| Formula | Theory | Remark | Adatom binding energy relative to the free atom (negative = bound) [eV] |
|---|---|---|---|
| single tungsten adatom on gold (111) subjected to 3% in-plane biaxial compression | DFT-PBEsol | the same calculation in r2SCAN+rVV10 missed its lab check on metal adatoms; the adatom is metastable, as it's lower once it enters or rearranges the surface | -3.536 |
| single Co atom adsorbed on a pseudomorphic Ag bilayer on Mo(110) | DFT-PBEsol | the same calculation in r2SCAN+rVV10 missed its lab check on metal adatoms; the added element's arrangement is assumed | -3.132 |
| a single W adatom on Nb(100) | RPBE | the same calculation in r2SCAN+rVV10 missed its lab check on metal adatoms | -6.997 |
| isolated Sn atom on a single MoSe$_2$ layer | r2SCAN+rVV10 | this method missed its lab check on metal adatoms | -1.116 |